Calculated properties

According to ωB97M-V/SMD//B3LYP-D4, NH3-assisted hydrolysis of the Si–N bond in the silicon nitride cluster model Si(NH2)(OH)2-N(SiH3)2 in aqueous solution (explicit solvation by 3 further H2O, 1 mol dm⁻³ etchant, by an associative mechanism) (remark: this method missed its lab check; ωB97M-V's Si-N barriers are far below those from measured etch rates) has a Gibbs free energy barrier at 25 °C (largest rise from the reactants or any preceding minimum) of 68.0 kJ/mol, a log10 of the Eyring rate constant per bond (s⁻¹) at 25 °C and 1 M etchant of 0.9 and a log k_2 (Eyring, per bond, k_2 in M⁻¹ s⁻¹, 25 °C, infinite dilution) of 0.9.
According to r2SCAN-D4/SMD//B3LYP-D4, OH⁻-mediated Si–N bond breaking with N(CH3)4⁺ participation in the SiCN model compound Si(CH2SiH3)(OH)2-NHSiH3 in water (associative route in 1 M pre-associated etchant with 3 extra explicit solvent waters, an alternative to the lowest-lying route located) (remark: this method missed its lab check; ωB97M-V's Si-N barriers are far below those from measured etch rates) has a Gibbs free energy barrier at 25 °C (largest rise from the reactants or any preceding minimum) of 66.8 kJ/mol.
According to PBE0-D3(BJ)/SMD//B3LYP-D4, the aqueous cleavage of the Si-O bond of SiF3-OSiH3 (a cluster model of SiO2) by HF (no further explicit waters, etchant at 1 mol/L, associative path) (remark: this method missed its lab check) has a Gibbs free energy barrier at 25 °C (largest rise from the reactants or any preceding minimum) of 101.4 kJ/mol and a log10 of the Eyring rate constant per bond (s⁻¹) at 25 °C and 1 M etchant of -5.0.
At the ωB97M-V/C-PCM//B3LYP-D4 level, the oxidation of the Si-H bond of SiH-H on an edge of an H-saturated ten-atom Si cage, a cluster model of the (100) silicon face, by H2O2 in aqueous HF (concerted oxidation pathway, 3 extra explicit waters, 1 mol L⁻¹ pre-associated etchant) (remark: this method missed its lab check) shows a Gibbs free energy barrier at 25 °C (largest rise from the reactants or any preceding minimum) of 146.9 kJ/mol and a log10 of the per-bond transition state theory rate in s⁻¹ at 25 °C with 1 M preformed etchant complex of -12.9.
According to r2SCAN-D4/SMD//B3LYP-D4, the aqueous cleavage of the Si-P bond of SiF3-PH2 (a cluster model of phosphorus-doped silicon) by F⁻ (explicit solvation by 3 further H2O, 1 mol dm⁻³ etchant, by an associative mechanism) (remark: this method missed its lab check) has a Gibbs free energy barrier at 25 °C (largest rise from the reactants or any preceding minimum) of 43.2 kJ/mol and a log10 of the Eyring rate constant per bond (s⁻¹) at 25 °C and 1 M etchant of 5.2.
According to r2SCAN-D4/SMD//B3LYP-D4, bond-breaking attack by aqueous F⁻ on the Si–O bond of the Ga-silicate model cluster Si(OH)3–OGa(OH)2(H2O) (microsolvated by 3 extra waters, 1 mol/L etchant, associative route, not the most favorable path found) (remark: this method missed its lab check; the metal has fewer neighbors than in many solids, so may react far more easily than its film; the metal may hold too few waters; forms with a further bridge, which can be much lower, were left out) has a Gibbs free energy barrier at 25 °C (largest rise from the reactants or any preceding minimum) of 58.8 kJ/mol.
According to ωB97M-V/SMD//B3LYP-D4, Si(GeH3)(OH)2–GeH3 + H2O (aqueous Si–Ge cleavage, SiGe cluster model) (neat H₂O, associative path, 4 added explicit H₂O) (remark: this method missed its lab check; ωB97M-V's barriers for Ge and SiGe are far above those from measured etch rates) has a Gibbs free energy barrier at 25 °C (largest rise from the reactants or any preceding minimum) of 69.4 kJ/mol and a log10 of the per-bond transition state theory rate in s⁻¹ at 25 °C in pure H2O of 0.6.
According to ωB97M-V/SMD//B3LYP-D4, Si–N bond cleavage by aqueous HF2⁻ in the silicon nitride cluster model SiF3-NHSiH3 (explicit solvation by 6 further H2O, 1 mol dm⁻³ etchant, by an associative mechanism) (remark: this method missed its lab check; rough, as its top isn't a saddle; ωB97M-V's Si-N barriers are far below those from measured etch rates) has a Gibbs free energy barrier at 25 °C (largest rise from the reactants or any preceding minimum) of 33.3 kJ/mol and a log10 of the Eyring rate constant per bond (s⁻¹) at 25 °C and 1 M etchant of 7.0.
At the ωB97M-V/C-PCM//B3LYP-D4 level, the aqueous cleavage of the Si-C bond of SiF3-C6H5 (a cluster model of a low-k film, as made or after a plasma) by F⁻ (microsolvated by 3 extra waters, 1 mol/L etchant, associative route, not the most favorable path found) (remark: this method missed its lab check; rough, as a constrained structure stands in for a saddle) shows a Gibbs free energy barrier at 25 °C (largest rise from the reactants or any preceding minimum) of 118.2 kJ/mol.
At the ωB97M-V/SMD//B3LYP-D4 level, the reaction in water in which H2O2, acting with NH3, oxidizes the Si–Ge bond of SiH3-GeH3 (a molecular model of SiGe) (3 additional explicit water molecules, 1 M preassociated etchant, stepwise oxidation) (remark: this method missed its lab check; ωB97M-V's barriers for Ge and SiGe are far above those from measured etch rates) shows a Gibbs free energy barrier at 25 °C (largest rise from the reactants or any preceding minimum) of 82.3 kJ/mol and a log10 of the per-bond transition state theory rate in s⁻¹ at 25 °C with 1 M preformed etchant complex of -1.6.
According to ωB97M-V/C-PCM//B3LYP-D4, the aqueous cleavage of the Si-C bond of Si(OH)F2-CH2SiH3 (a cluster model of SiC or SiCO) by HF with H3O⁺ (associative route in 1 M pre-associated etchant with 3 extra explicit solvent waters) (remark: this method missed its lab check) has a Gibbs free energy barrier at 25 °C (largest rise from the reactants or any preceding minimum) of 147.9 kJ/mol and a log10 of the per-bond transition state theory rate in s⁻¹ at 25 °C with 1 M preformed etchant complex of -13.1.
According to ωB97M-V/SMD//B3LYP-D4, the In(OH)2(H2O)-OIn(OH)2(H2O) + 2 HF reaction (aqueous, In-O cleavage, In2O3 cluster model) (3 additional explicit water molecules, 1 M pre-associated etchant, alternative to the lowest pathway found, incoming group binds to the metal first) (remark: this method missed its lab check; the metal has fewer neighbors than in many solids, so may react far more easily than its film; the metal may hold too few waters; ωB97M-V's barriers on metals are below measured ones; forms with a further bridge, which can be much lower, were left out) has a Gibbs free energy barrier at 25 °C (largest rise from the reactants or any preceding minimum) of 52.2 kJ/mol.
At the ωB97M-V/SMD//B3LYP-D4 level, the aqueous oxidation of the Si-Si bond of SiH2(NH2)-SiH3 (a cluster model of silicon-rich nitride) by H2O2 (3 further explicit waters, etchant at 1 mol/L, multistep oxidation) (remark: this method missed its lab check; probably overstates the barrier, as another protonated group would leave first; probably too high, as this functional overestimates saddles with a long O-O bond) shows a Gibbs free energy barrier at 25 °C (largest rise from the reactants or any preceding minimum) of 65.4 kJ/mol and a log10 of the Eyring rate constant per bond (s⁻¹) at 25 °C and 1 M etchant of 1.3.
At the PBE0-D3(BJ)/SMD//B3LYP-D4 level, the aqueous cleavage of the Y-O bond of Y(OH)F(H2O)-OY(OH)2(H2O) (a cluster model of Y2O3) by acid hydrolysis with H3O⁺ (3 further explicit waters, etchant at 1 mol/L, hydrolysis) (remark: this method missed its lab check; the metal has fewer neighbors than in many solids, so may react far more easily than its film; the metal may hold too few waters; ωB97M-V's barriers on metals are below measured ones; forms with a further bridge, which can be much lower, were left out) shows a Gibbs free energy barrier at 25 °C (largest rise from the reactants or any preceding minimum) of 40.3 kJ/mol and a log10 of the Eyring rate constant per bond (s⁻¹) at 25 °C and 1 M etchant of 5.7.
At the ωB97M-V/C-PCM//B3LYP-D4 level, H3O⁺-assisted hydrolysis of Si(OH)3–OSi(OH)2F (a cluster mimicking SiO2) at the Si–O bond in water (explicit solvation by 3 further H2O, 1 mol dm⁻³ etchant, by an associative mechanism) (remark: this method missed its lab check; a structure keeps a stray imaginary mode; probably too high, as the hydronium must stay beside the bond) shows a Gibbs free energy barrier at 25 °C (largest rise from the reactants or any preceding minimum) of 93.1 kJ/mol and a log10 of the Eyring rate constant per bond (s⁻¹) at 25 °C and 1 M etchant of -3.5.
At the PBE0-D3(BJ)/SMD//B3LYP-D4 level, the reaction of Si(OH)3-OPO(OH)2 (phosphosilicate glass model cluster) with H2F3⁻ in water to break the Si–O bond (explicit solvation by 3 further H2O, 1 mol dm⁻³ etchant, by an associative mechanism) (remark: this method missed its lab check) shows a Gibbs free energy barrier at 25 °C (largest rise from the reactants or any preceding minimum) of 43.8 kJ/mol and a log10 of the Eyring rate constant per bond (s⁻¹) at 25 °C and 1 M etchant of 5.1.
At the PBE0-D3(BJ)/SMD//B3LYP-D4 level, the aqueous cleavage of the Si-O bond of Si(OH)2F-OH by F⁻ with NH4⁺ (associative route in 1 M pre-associated etchant with 3 extra explicit solvent waters, an alternative to the lowest-lying route located) (remark: this method missed its lab check) shows a Gibbs free energy barrier at 25 °C (largest rise from the reactants or any preceding minimum) of 56.3 kJ/mol.
According to PBE0-D3(BJ)/SMD//B3LYP-D4, the aqueous cleavage of the Ge-Ge bond of GeH2-Ge on an edge of a ten-atom cage cut from germanium and capped with H, as on a (100) face (a cluster model of germanium) by water (direct mechanism in pure water, no adduct, 3 extra explicit H2O, alternative to the lowest-energy path found) (remark: this method missed its lab check; rough, as a constrained structure stands in for a saddle; ωB97M-V's barriers for Ge and SiGe are far above those from measured etch rates) has a Gibbs free energy barrier at 25 °C (largest rise from the reactants or any preceding minimum) of 170.1 kJ/mol.
At the LC-ωPBE-D3(BJ)/SMD//B3LYP-D4 level, the aqueous cleavage of the Si-H bond of Si-H on the dimer of a nine-atom cage cut from Si(100) and capped with H (a cluster model of silicon) by water (helped by NH3) (microsolvated by 3 extra waters, 1 mol/L etchant, associative route, not the most favorable path found) (remark: this method missed its lab check) shows a Gibbs free energy barrier at 25 °C (largest rise from the reactants or any preceding minimum) of 110.8 kJ/mol.
At the ωB97M-V/C-PCM//B3LYP-D4 level, the reaction of the OH⁻ anion with Si(OH)2F–OSiH3 (model compound for SiO2) that cleaves the Si–O linkage in water (explicit solvation by 6 further H2O, 1 mol dm⁻³ etchant, by an associative mechanism) (remark: this method missed its lab check) shows a Gibbs free energy barrier at 25 °C (largest rise from the reactants or any preceding minimum) of 57.0 kJ/mol and a log10 of the Eyring rate constant per bond (s⁻¹) at 25 °C and 1 M etchant of 2.8.
At the LC-ωPBE-D3(BJ)/SMD//B3LYP-D4 level, the aqueous cleavage of the Ge-H bond of GeH2(GeH3)-H (a cluster model of germanium) by HF with H3O⁺ (3 further explicit waters, etchant at 1 mol/L, its parts already together, direct path with no adduct) (remark: this method missed its lab check; ωB97M-V's barriers for Ge and SiGe are far above those from measured etch rates) shows a Gibbs free energy barrier at 25 °C (largest rise from the reactants or any preceding minimum) of 137.9 kJ/mol and a log10 of the per-bond transition state theory rate in s⁻¹ at 25 °C with 1 M preformed etchant complex of -11.4.
According to PBE0-D3(BJ)/SMD//B3LYP-D4, Si-Si oxidation in the SiH2(OH)-SiH3 silicon cluster model by H2SO5(aq) (3 additional explicit water molecules, 1 M preassociated etchant, stepwise oxidation) (remark: this method missed its lab check) has a Gibbs free energy barrier at 25 °C (largest rise from the reactants or any preceding minimum) of 71.8 kJ/mol and a log10 of the per-bond transition state theory rate in s⁻¹ at 25 °C with 1 M preformed etchant complex of 0.2.
According to ωB97M-V/SMD//B3LYP-D4, Si–N bond cleavage by aqueous HF2⁻ in the silicon nitride cluster model Si(NH2)3-NH2 (explicit solvation by 4 further H2O, 1 mol dm⁻³ etchant, by an associative mechanism) (remark: this method missed its lab check; ωB97M-V's Si-N barriers are far below those from measured etch rates) has a Gibbs free energy barrier at 25 °C (largest rise from the reactants or any preceding minimum) of 31.5 kJ/mol, a log10 of the Eyring rate constant per bond (s⁻¹) at 25 °C and 1 M etchant of 7.3 and a log k_2 (Eyring, per bond, k_2 in M⁻¹ s⁻¹, 25 °C, infinite dilution) of 7.3.
According to ωB97M-V/SMD//B3LYP-D4, the aqueous cleavage of the Ge-Ge bond of GeH-Ge at a corner of a ten-atom cage cut from germanium and capped with H, as on a (111) face (a cluster model of germanium) by HF (3 additional explicit water molecules, 1 M etchant, dissociative pathway) (remark: this method missed its lab check; ωB97M-V's barriers for Ge and SiGe are far above those from measured etch rates) has a Gibbs free energy barrier at 25 °C (largest rise from the reactants or any preceding minimum) of 177.1 kJ/mol, a log10 of the Eyring rate constant per bond (s⁻¹) at 25 °C and 1 M etchant of -18.2 and a log k_2 (Eyring, per bond, k_2 in M⁻¹ s⁻¹, 25 °C, infinite dilution) of -18.2.
According to PBE0-D3(BJ)/SMD//B3LYP-D4, the aqueous cleavage of the Si-O bond of Si(OSi(OH)3)F2-OSi(OH)3 (a cluster model of SiO2) by HF2⁻ (explicit solvation by 3 further H2O, 1 mol dm⁻³ etchant, by an associative mechanism) (remark: this method missed its lab check) has a Gibbs free energy barrier at 25 °C (largest rise from the reactants or any preceding minimum) of 37.0 kJ/mol and a log10 of the Eyring rate constant per bond (s⁻¹) at 25 °C and 1 M etchant of 6.3.
According to ωB97M-V/C-PCM//B3LYP-D4, the aqueous oxidation of the Si-H bond of Si(OH)-H on an edge of a ten-atom cage cut from silicon and capped with H, as on a (100) face (a cluster model of silicon) by peracetic acid with HF (3 additional explicit water molecules, 1 M preassociated etchant, stepwise oxidation) (remark: this method missed its lab check) has a Gibbs free energy barrier at 25 °C (largest rise from the reactants or any preceding minimum) of 106.2 kJ/mol and a log10 of the per-bond transition state theory rate in s⁻¹ at 25 °C with 1 M preformed etchant complex of -5.8.
According to DLPNO-CCSD(T)/CBS//B3LYP-D4 plus ωB97M-V/SMD solvation, H3O⁺-mediated Si–C bond hydrolysis in Si(OH)3–CH3 (low-k SiCOH cluster model) in aqueous solution (4 additional explicit water molecules, 1 M etchant, dissociative pathway) (remark: this method missed its lab check; a structure keeps a stray imaginary mode; probably too high, as the hydronium must stay beside the bond) has a Gibbs free energy barrier at 25 °C (largest rise from the reactants or any preceding minimum) of 175.5 kJ/mol and a log10 of the Eyring rate constant per bond (s⁻¹) at 25 °C and 1 M etchant of -18.0.
At the LC-ωPBE-D3(BJ)/SMD//B3LYP-D4 level, HF2⁻-mediated Ge–Si bond breaking with NH4⁺ participation in the SiGe model compound Ge(SiH3)2(OH)-SiH3 in water (direct mechanism without adduct formation, not the lowest-energy route found, 3 extra explicit waters, 1 mol L⁻¹ pre-associated etchant) (remark: this method missed its lab check; ωB97M-V's barriers for Ge and SiGe are far above those from measured etch rates) shows a Gibbs free energy barrier at 25 °C (largest rise from the reactants or any preceding minimum) of 167.4 kJ/mol.
According to LC-ωPBE-D3(BJ)/SMD//B3LYP-D4, Si–N bond cleavage in the silicon nitride cluster model Si(NH2)2(OH)-NH2 by two HF molecules in aqueous solution (associative route in 1 M pre-associated etchant with 3 extra explicit solvent waters, an alternative to the lowest-lying route located) (remark: this method missed its lab check; ωB97M-V's Si-N barriers are far below those from measured etch rates) has a Gibbs free energy barrier at 25 °C (largest rise from the reactants or any preceding minimum) of 49.9 kJ/mol.
According to PBE0-D3(BJ)/SMD//B3LYP-D4, the reaction of H3PO4 with Ti(OH)3–OTi(OH)3 (model compound for TiO2) that cleaves the Ti–O linkage in aqueous solution (no explicit water beyond the model, etchant concentration 1 mol·L⁻¹, initial binding of the new group at the metal) (remark: this method missed its lab check; the metal has fewer neighbors than in many solids, so may react far more easily than its film; the metal may hold too few waters; ωB97M-V's barriers on metals are below measured ones; forms with a further bridge, which can be much lower, were left out) has a Gibbs free energy barrier at 25 °C (largest rise from the reactants or any preceding minimum) of 60.8 kJ/mol and a log10 of the Eyring rate constant per bond (s⁻¹) at 25 °C and 1 M etchant of 2.1.
According to ωB97M-V/SMD//B3LYP-D4, Si–Si bond cleavage by water in the Si cluster model Si(SiH3)(OH)2-SiH3 in the aqueous phase (1 M etchant, no further explicit water, direct path not via an adduct) (remark: this method missed its lab check) has a Gibbs free energy barrier at 25 °C (largest rise from the reactants or any preceding minimum) of 134.9 kJ/mol and a log10 of the per-bond transition state theory rate in s⁻¹ at 25 °C in pure H2O of -10.8.
According to ωB97M-V/C-PCM//B3LYP-D4, Si–N bond cleavage by aqueous HF2⁻ in the silicon nitride cluster model Si(OH)3-NH2 (explicit solvation by 6 further H2O, 1 mol dm⁻³ etchant, by an associative mechanism) (remark: this method missed its lab check; ωB97M-V's Si-N barriers are far below those from measured etch rates) has a Gibbs free energy barrier at 25 °C (largest rise from the reactants or any preceding minimum) of 28.4 kJ/mol and a log10 of the Eyring rate constant per bond (s⁻¹) at 25 °C and 1 M etchant of 7.8.